First-principles data

crystal  functional  remark  hopping barrier along the step's foot [eV]  barrier for descending the step by a hop, from its upper edge [eV]  Ehrlich-Schwoebel barrier by a hop (descent saddle less terrace saddle) [eV]  barrier for descending the step by exchange, from its upper edge [eV]  Ehrlich-Schwoebel barrier by exchange (descent saddle less terrace saddle) [eV]
isolated Mo atom adsorbed at the B-type ledge of Cu(111) (triangular microfacet geometry)  RPBE  the same calculation in r2SCAN+rVV10 missed its lab check on barriers; the adatom is metastable, as it's lower once it enters or rearranges the surface  0.209  0.531  0.515  0.097  0.080